DFT results

gaseous Ti(NMe2)4 (name: tetrakis(dimethylamido)titanium (TDMAT)) was studied in B2GP-PLYP-D3(BJ)//ωB97X-D3(BJ) (remark: not checked against measurements; spin-contaminated), where its vertical ionization energy equals 7.41 eV.
Within ωB97M-V//ωB97X-D3(BJ), gaseous HfOBr (name: bromooxohafnium) (remark: not checked against measurements) is found to have a vertical ionization energy of 7.69 eV, an adiabatic ionization energy of 7.57 eV, a vertical electron affinity of 1.96 eV, an adiabatic electron affinity of 2.03 eV and an anion vertical detachment energy of 2.13 eV.
Within r2SCAN-D4//ωB97X-D3(BJ), gaseous InI2 (name: indium diiodide) (remark: not checked against measurements) is found to have a vertical ionization energy of 8.11 eV, an adiabatic ionization energy of 7.49 eV and an adiabatic electron affinity of 3.17 eV.
gaseous TeO2Br (name: bromodioxotellurium) was studied in CCSD(T)//ωB97X-D3(BJ) (remark: not checked against measurements), where its vertical ionization energy equals 10.79 eV, its adiabatic ionization energy (the cation is rearranged) equals 9.48 eV, its vertical electron affinity equals 4.14 eV, its adiabatic electron affinity equals 4.47 eV and its anion vertical detachment energy equals 4.63 eV.
Within B2GP-PLYP-D3(BJ)//ωB97X-D3(BJ), gaseous Te(iPr)Cl (name: chloro(isopropyl)tellurium) (remark: not checked against measurements) is found to have a vertical ionization energy of 8.10 eV, an adiabatic ionization energy of 8.04 eV, a vertical electron affinity of 0.32 eV, an adiabatic electron affinity of 1.48 eV and an anion vertical detachment energy of 2.47 eV.
Within PBE0-D3(BJ)//ωB97X-D3(BJ), gaseous BMe(OMe)2 (name: dimethoxy(methyl)borane) (remark: not checked against measurements) is found to have a vertical ionization energy of 10.15 eV and an adiabatic ionization energy of 9.75 eV.
Within B2GP-PLYP-D3(BJ)//ωB97X-D3(BJ), gaseous triazole (name: 1,2,4-triazole) is found to have a vertical ionization energy of 10.41 eV and an adiabatic ionization energy of 9.96 eV.
Within B2GP-PLYP-D3(BJ)//ωB97X-D3(BJ), gaseous Me2NNH2 (name: 1,1-dimethylhydrazine) is found to have a vertical ionization energy of 8.79 eV and an adiabatic ionization energy of 7.14 eV.
Within CCSD(T)//ωB97X-D3(BJ), gaseous WH (name: tungsten monohydride) (remark: not checked against measurements; includes a large, rough spin-orbit shift) is found to have a vertical ionization energy of 7.98 eV, an adiabatic ionization energy of 7.98 eV, a vertical electron affinity of 1.00 eV, an adiabatic electron affinity of 1.02 eV and an anion vertical detachment energy of 1.03 eV.
Within r2SCAN-D4//ωB97X-D3(BJ), gaseous CaF2 (name: calcium difluoride) (remark: not checked against measurements) is found to have a vertical ionization energy of 11.03 eV, an adiabatic ionization energy of 10.51 eV, a vertical electron affinity of 0.58 eV, an adiabatic electron affinity of 0.77 eV and an anion vertical detachment energy of 0.90 eV.
Within CCSD(T)//ωB97X-D3(BJ), gaseous AlPhCl2 (name: dichloro(phenyl)aluminium) (remark: not checked against measurements) is found to have a vertical ionization energy of 9.60 eV, an adiabatic ionization energy of 9.26 eV, an adiabatic electron affinity of 0.97 eV and an anion vertical detachment energy of 2.07 eV.
gaseous AlCl(OEt) (name: chloro(ethoxo)aluminium) was studied in ωB97M-V//ωB97X-D3(BJ) (remark: not checked against measurements), where its vertical ionization energy equals 8.41 eV, its adiabatic ionization energy equals 7.06 eV, its vertical electron affinity equals 1.53 eV, its adiabatic electron affinity equals 2.08 eV and its anion vertical detachment energy equals 2.54 eV.
gaseous SF6 (name: sulfur hexafluoride) was studied in r2SCAN-D4//ωB97X-D3(BJ) (remark: not checked against measurements), where its vertical ionization energy equals 14.18 eV, its adiabatic ionization energy (the cation is in loosely held pieces) equals 13.92 eV and its anion vertical detachment energy equals 3.59 eV.
Within ωB97M-V//ωB97X-D3(BJ), gaseous Ru(CO) (name: carbonylruthenium) (remark: not checked against measurements) is found to have a vertical ionization energy of 7.68 eV, an adiabatic ionization energy of 7.40 eV and an anion vertical detachment energy of 1.02 eV.
Within B2GP-PLYP-D3(BJ)//ωB97X-D3(BJ), gaseous ZnMe(CF3) (name: methyl(trifluoromethyl)zinc) is found to have a vertical ionization energy of 10.46 eV.
gaseous ZnCl2(C2H4) (name: dichloro(ethylene)zinc) was studied in B2GP-PLYP-D3(BJ)//ωB97X-D3(BJ) (remark: not checked against measurements), where its vertical ionization energy equals 10.70 eV, its vertical electron affinity equals 0.12 eV, its adiabatic electron affinity equals 1.25 eV and its anion vertical detachment energy equals 2.37 eV.
gaseous MoCl4(OiPr) (name: tetrachloro(isopropoxo)molybdenum) was studied in B2GP-PLYP-D3(BJ)//ωB97X-D3(BJ) (remark: not checked against measurements), where its vertical ionization energy equals 8.31 eV, its vertical electron affinity equals 2.77 eV, its adiabatic electron affinity equals 3.36 eV and its anion vertical detachment energy equals 3.60 eV.
Within PBE0-D3(BJ)//ωB97X-D3(BJ), gaseous SbHBr (name: bromohydridoantimony) (remark: not checked against measurements) is found to have a vertical ionization energy of 8.39 eV, an adiabatic ionization energy of 8.35 eV, a vertical electron affinity of 1.51 eV, an adiabatic electron affinity of 1.64 eV and an anion vertical detachment energy of 1.69 eV.
Within r2SCAN-D4//ωB97X-D3(BJ), gaseous InMeI (name: iodo(methyl)indium) (remark: not checked against measurements) is found to have a vertical ionization energy of 7.58 eV, an adiabatic ionization energy of 6.76 eV and an adiabatic electron affinity of 2.12 eV.
Within PBE0-D3(BJ)//ωB97X-D3(BJ), gaseous RhCp(CO)(NCMe) (name: (acetonitrile)(carbonyl)(cyclopentadienyl)rhodium) (remark: not checked against measurements) is found to have a vertical ionization energy of 6.27 eV, an adiabatic ionization energy of 6.08 eV, an adiabatic electron affinity (the anion is rearranged) of 0.67 eV and an anion vertical detachment energy (the anion is rearranged) of 2.04 eV.
gaseous TaF5(OMe2) (name: (dimethyl ether)pentafluorotantalum) was studied in B2GP-PLYP-D3(BJ)//ωB97X-D3(BJ) (remark: not checked against measurements), where its vertical ionization energy equals 12.05 eV, its adiabatic ionization energy (the cation is in loosely held pieces) equals 10.68 eV, its adiabatic electron affinity equals 0.36 eV and its anion vertical detachment energy equals 1.21 eV.
Within CCSD(T)//ωB97X-D3(BJ), gaseous LiCl (name: lithium chloride) (remark: not checked against measurements) is found to have a vertical ionization energy of 9.95 eV, an adiabatic ionization energy of 9.64 eV, a vertical electron affinity of 0.54 eV and an anion vertical detachment energy of 0.61 eV.
Within PBE0-D3(BJ)//ωB97X-D3(BJ), gaseous MoCpCl(CO) (name: carbonylchloro(cyclopentadienyl)molybdenum) (remark: not checked against measurements) is found to have a vertical ionization energy of 7.40 eV, a vertical electron affinity of 1.23 eV, an adiabatic electron affinity of 1.49 eV and an anion vertical detachment energy of 1.82 eV.
Within CCSD(T)//ωB97X-D3(BJ), gaseous Sb(SiH3) (name: (silyl)antimony) (remark: not checked against measurements) is found to have a vertical ionization energy of 8.38 eV, an adiabatic ionization energy of 8.25 eV, a vertical electron affinity of 1.55 eV, an adiabatic electron affinity of 1.63 eV and an anion vertical detachment energy of 1.72 eV.